DFT-PBEsol gives Cd₃STe₂ in No. 1 (using the Hg₃STe₂ cell parameters) (remark: doubtful: the result may have an error that comes from the set-up or the analysis) an average distance from the Cd site to its first coordination shell of 2.736 Å. DFT-PBEsol predicts that Cd₄Fe₅Mn in No. 123 has an average distance from the Cd site to its first coordination shell of 2.857 Å.